Calculated properties

* InAsP₂Se₆ (space group P2₁, No. 4): MS2 (remark: doubtful: it includes the strain energy of another functional's geometry) E_f -0.10 eV per atom
* Cu₂Ca₂Si (space group C2/c, No. 15): r²SCAN E_f -0.33 eV per atom
* Cd₃Mg₃SSe₅ (space group Cm, No. 8): PBEsol+D3(BJ) E_f -0.87 eV per atom
* Y₃AcCs₄Te₈ (space group C2/m, No. 12): MACE-MPA-0 (machine-learned potential) E_f -1.45 eV per atom